With r²SCAN+rVV10, we obtain for Rh2Se3 in R-3m, #166 a shear modulus of 36 GPa and a Young's modulus of 92 GPa.
With derived from Berry phases for the Born charges (r²SCAN+U), we obtain for TaWO5 in P-1, #2 a largest principal Born charge of W of 8.85 e.
With DFT (r2SCAN), we obtain for LiAg2In4 in P4/mmm a formation energy of -0.15 eV/atom.
With DFT (r2SCAN), we obtain for the (210) facet of trimanganese silicide (Mn3Si) in Pm-3n, #223 a work function of 4.30 eV.
With DFT (r2SCAN), we obtain for TiTa3 in Immm a spin polarisation of the current, negative for the minority spin of 0.00 %, a lowest plasma frequency of any direction of 4.49 eV, a highest plasma frequency of any direction of 5.95 eV, a resistivity times mean free path of 7.2 10⁻¹⁶ Ω m², a resistivity times mean free path, along the best axis of 5.5 10⁻¹⁶ Ω m² and a resistivity times mean free path, along the worst axis of 8.8 10⁻¹⁶ Ω m².
With r²SCAN+rVV10, we obtain for the (010) facet of Na2PdS2 in Cmc21, #36 a surface energy of 0.70 J/m2.
Calculations on CuMg2AlSe4 in I-4, #82 with r²SCAN+rVV10 yield a formation energy of -1.08 eV/atom.
Calculations on orthorhombic calcium zirconate with Boltzmann equation in r²SCAN yield a share of the lattice thermal conductivity that is tunnelling between modes at 300 K by the Boltzmann equation in r2SCAN of 15.00 %, a ratio of the best direction's lattice thermal conductivity to the worst's at 300 K by the Boltzmann equation in r2SCAN of 1.17, a lattice thermal conductivity in its worst direction at 300 K by the Boltzmann equation in r2SCAN of 3.96 W/(m K), a mean width of the phonons, as a share of their frequency, at 300 K by the Boltzmann equation in r2SCAN of 2.80 % and a mean lattice thermal conductivity at 300 K by the Boltzmann equation in r2SCAN of 4.34 W/(m K). Experimentally, it has a thermal conductivity of 4.6 W/(m K) (commercial dielectric ceramic grade).